First-principles data

Compound	Symmetry	Theory	Calculated DD-RSH-CAM direct–fundamental gap difference E<sub>g</sub>,dir − E<sub>g</sub> [eV]
rhombohedral YBiO<sub>3</sub>	R3c, rhombohedral	DD-RSH-CAM with spin-orbit coupling	0.13
tetragonal ordered Mg<sub>0.25</sub>Cd<sub>0.5</sub>Zn<sub>0.25</sub>Te	I-4, tetragonal	DD-RSH-CAM with spin-orbit coupling	0.00
tetragonal CuAl<sub>5</sub>S<sub>8</sub>	P-42m, tetragonal	DD-RSH-CAM with spin-orbit coupling	0.26
defect chalcopyrite HgAl<sub>2</sub>Te<sub>4</sub>	-	DD-RSH-CAM with spin-orbit coupling	0.00
monoclinic NaGeTaO<sub>5</sub>	C2/c, monoclinic	DD-RSH-CAM with spin-orbit coupling	0.00
rhombohedral CaZnTeSe	R3m, rhombohedral	DD-RSH-CAM with spin-orbit coupling	0.03
rhombohedral lead metagermanate (PbGeO<sub>3</sub>)	R-3, rhombohedral	DD-RSH-CAM with spin-orbit coupling	0.30
orthorhombic Li<sub>3</sub>GaSiO<sub>5</sub>	Pna2<sub>1</sub>, orthorhombic	DD-RSH-CAM with spin-orbit coupling	0.15
tetragonal ordered Ga<sub>0.5</sub>Al<sub>0.5</sub>P	P-4m2, tetragonal	DD-RSH-CAM with spin-orbit coupling	0.05
Ca3(PO4)2	R-3m	DD-RSH-CAM	0.00
trigonal MgZrN<sub>2</sub>	P3m1, trigonal	DD-RSH-CAM with spin-orbit coupling	0.88
monoclinic ZnBe<sub>2</sub>Te<sub>3</sub>	Cc, monoclinic	DD-RSH-CAM with spin-orbit coupling	0.61
Ag2MgSiTe4	I-4	DD-RSH-CAM with spin-orbit coupling	0.00
orthorhombic Sr<sub>2</sub>La<sub>2</sub>O<sub>5</sub>	Cmcm, orthorhombic	DD-RSH-CAM with spin-orbit coupling	0.09
monoclinic ordered CuGa<sub>0.5</sub>Al<sub>0.5</sub>SeS	C2, monoclinic	DD-RSH-CAM with spin-orbit coupling	0.00
cubic Sc<sub>2</sub>Ti<sub>2</sub>O<sub>7</sub>	Fd-3m, cubic	DD-RSH-CAM	0.07